Calculated properties

According to r²SCAN+D3(BJ), a two-dimensional structure of ordered In0.5Ga0.5S0.5Se0.5 (P3m1, no. 156) (4L) (remark: doubtful) has an E_vac − E_VBM of 5.7 eV.

At the HSE06 hybrid DFT level, Mg1 Pb2 S3(10-10) (P-3m1, no. 164) (13.8-Å-thick slab) shows an E_vac − E_VBM of 5.1 eV.

According to rVV10, a two-dimensional structure of Hf2 S1 Se5 Sn1 (Cm, no. 8) (2L) has an E_vac − E_VBM of 6.0 eV.

According to DFT-LDA, Bi1 K1 S1 Se1(11-20) (R3m, no. 160) (4.2-Å-thick slab) has an E_vac − E_VBM of 4.7 eV.